Relaxed structures from a DFT study of the reaction MoH2Cp2* → MoHCp2* + H* on Si-terminated tetragonal MoSi2(112) precovered with 4.8 I per nm²

They can include metastable forms and reference structures, such as a clean host or a free molecule. Learned potentials proposed many of the starting structures, and made any amorphous part.

A slab (I8Mo32Si80), relaxed in rev-vdW-DF2 with the first 64 atoms held:
120
Lattice="12.8556 0 0 -0.0108 12.8556 0 0 0 27.5" pbc="T T F"
Si 0.033 0.033 6
Si 6.461 0.033 6
Si 3.244 3.247 6
Si 9.672 3.247 6
Si 0.028 6.461 6
Si 6.456 6.461 6
Si 3.239 9.675 6
Si 9.667 9.675 6
Si 4.03 0.817 6.673
Si 10.458 0.817 6.673
Si 0.814 4.031 6.673
Si 7.242 4.031 6.673
Si 4.025 7.245 6.673
Si 10.453 7.245 6.673
Si 0.808 10.459 6.673
Si 7.236 10.459 6.673
Mo 1.63 1.631 7.321
Mo 8.058 1.631 7.321
Mo 4.841 4.845 7.321
Mo 11.269 4.845 7.321
Mo 1.624 8.059 7.321
Mo 8.052 8.059 7.321
Mo 4.836 11.273 7.321
Mo 11.263 11.273 7.321
Si 5.657 2.445 7.968
Si 12.085 2.445 7.968
Si 2.44 5.659 7.968
Si 8.868 5.659 7.968
Si 5.652 8.873 7.968
Si 12.079 8.873 7.968
Si 2.435 12.087 7.968
Si 8.863 12.087 7.968
Si 0.015 0.015 8.641
Si 6.443 0.015 8.641
Si 3.226 3.229 8.641
Si 9.654 3.229 8.641
Si 0.01 6.443 8.641
Si 6.438 6.443 8.641
Si 3.221 9.657 8.641
Si 9.649 9.657 8.641
Mo 4.042 0.829 9.289
Mo 10.47 0.829 9.289
Mo 0.826 4.043 9.289
Mo 7.253 4.043 9.289
Mo 4.037 7.257 9.289
Mo 10.465 7.257 9.289
Mo 0.82 10.471 9.289
Mo 7.248 10.471 9.289
Si 1.642 1.643 9.937
Si 8.069 1.643 9.937
Si 4.853 4.857 9.937
Si 11.281 4.857 9.937
Si 1.636 8.071 9.937
Si 8.064 8.071 9.937
Si 4.847 11.285 9.937
Si 11.275 11.285 9.937
Si 5.639 2.427 10.609
Si 12.066 2.427 10.609
Si 2.422 5.641 10.609
Si 8.85 5.641 10.609
Si 5.633 8.855 10.609
Si 12.061 8.855 10.609
Si 2.417 12.069 10.609
Si 8.845 12.069 10.609
Mo 6.443 0.024 11.245
Mo 6.442 6.441 11.243
Mo 9.645 9.656 11.249
Mo 0.02 0.021 11.261
Mo 3.234 3.225 11.274
Mo 9.655 3.236 11.254
Mo 0.02 6.438 11.283
Mo 3.221 9.653 11.258
Si 7.221 4.034 11.849
Si 4.038 0.808 11.868
Si 10.442 0.815 11.857
Si 4.013 7.238 11.874
Si 10.444 7.234 11.857
Si 0.811 10.45 11.864
Si 7.229 10.456 11.854
Si 0.819 4.043 11.976
Si 1.65 1.564 12.592
Si 8.068 1.624 12.722
Si 11.249 4.8 12.749
Si 4.853 4.861 12.737
Si 8.047 8.068 12.697
Si 4.851 11.274 12.749
Si 11.262 11.291 12.744
Si 1.629 8.071 12.77
Mo 12.048 2.368 13.14
Mo 8.827 5.631 13.145
Mo 5.639 8.851 13.127
Mo 12.032 8.889 13.115
Mo 2.415 12.042 13.143
Mo 8.827 12.053 13.124
Mo 5.609 2.4 13.181
Mo 2.475 5.651 13.178
Si 6.512 0.007 13.838
Si 6.514 6.467 13.831
Si 12.612 6.597 13.801
Si 9.663 9.71 13.839
Si 0.067 0.001 13.862
Si 9.725 3.205 13.863
Si 3.267 3.25 13.864
Si 3.283 9.656 13.854
Si 7.309 3.859 14.306
Si 4.161 0.538 14.484
Si 10.484 0.642 14.451
Si 4.216 7.061 14.467
Si 10.22 7.369 14.466
Si 0.807 10.359 14.463
Si 7.214 10.367 14.47
Si 1.023 2.871 14.718
I 1.119 5.773 15.766
I 4.611 0.373 16.945
I 10.226 0.616 16.932
I 4.466 6.996 16.977
I 10.264 7.154 16.957
I 7.353 10.222 16.952
I 0.842 10.275 16.962
I 1.151 2.113 17.091
